Simulation summary

Pb2SnS4 (Ama2, no. 40) by AM05 -> heat of formation -0.40 eV per atom
nickeline (NiAs) (P63/mmc), +0.75% uniaxial strain along [11-20] by PET-MAD-S 1.6 (machine-learned potential) -> E_strain 0.330 meV/atom, uniaxial stress (tension positive) 1.061 GPa
BaLaAl2Ge2 (Pmm2, no. 25) by PET-MAD-S 1.6 (machine-learned potential) -> Hill shear modulus 38.01 GPa, Young's modulus E in the Hill approximation 93.40 GPa
FeSb (iron monoantimonide) (P63/mmc, no. 194), spins alternating (0001) planes by DFT-PBE -> average DOS within approximately ±0.4 eV of the Fermi level 1.359 states/eV per atom, maximum local spin moment 0.000 μB, energy relative to the ferromagnetically initialized state 142.3 meV per Fe atom
Ru2CuNi (Pmmm, no. 47) by DFT-PBEsol -> density 11.03 g cm⁻³, mean NN distance 2.533 angstrom, length of lattice vector a 2.554 angstrom, lattice parameter b 3.745 angstrom, length of lattice vector c 5.106 angstrom, average of the 14 shortest interatomic distances from the Cu site 2.738 angstrom
P2Se3 (diphosphorus triselenide) (R-3m, no. 166) by PBE+D3(BJ) -> atomic volume 20.1 Å3/atom
Sn2GeS3 (P-3m1, no. 164) by AM05 -> C44 58.02 GPa, ν (Hill average) 0.248, longitudinal sound speed in the polycrystalline material 4.737 km/s, polycrystalline transverse sound velocity 2.744 km/s, θ_D from the mean sound velocity 320.6 K
Cu2GaAlTe4 (I-4, no. 82) by PBE+D3(BJ) -> conduction-band effective mass 0.05 m0
Sr3Fe2VO8 (P1, no. 1) by PBE+U -> length of lattice vector a 5.554 angstrom, lattice parameter b 5.657 angstrom, length of lattice vector c 11.87 angstrom
ScRh6C2S2 (Pm, no. 6), +3% biaxial strain in the (100) plane by DFT-PBEsol -> length of lattice vector a 6.377 angstrom, lattice parameter b 3.340 angstrom, length of lattice vector c 7.305 angstrom, density 8.627 g cm⁻³, mean NN distance 2.083 angstrom, shortest Sc–neighbor distance in the first coordination shell 2.421 angstrom
Ga2Al3P3As2 (Cm, no. 8) by PBE+D3 -> directionally averaged hole effective mass (harmonic mean) 0.241 m0
WMoS2Se2 (Pm, no. 6), +1% biaxial strain in the (001) plane by GFN1-xTB (tight binding) -> conduction-band effective mass 0.91 m0
PbHgSeTe (P4/mmm), at 2 GPa by DFT-PBEsol -> atomic volume 27.3 Å3/atom
CoRu2P2O10 (P21/c, no. 14) by PBE+U -> length of lattice vector a 7.410 angstrom, lattice parameter b 7.538 angstrom, length of lattice vector c 7.220 angstrom, cell angle beta (conventional cell) 118.9 °
AlIn3PAs3 (Pm), at 6 GPa by DFT-PBE -> length of lattice vector a 5.814 angstrom, lattice parameter b 4.127 angstrom, length of lattice vector c 8.248 angstrom, density 5.263 g cm⁻³, mean NN distance 2.463 angstrom, shortest P–neighbor distance in the first coordination shell 2.333 angstrom
TiZrTe4 (P2/m, no. 10), -2.4% uniaxial strain along [010] by rev-vdW-DF2 -> longest Ti bond length in the first coordination shell 2.813 angstrom, mean ε_trans 0.557 %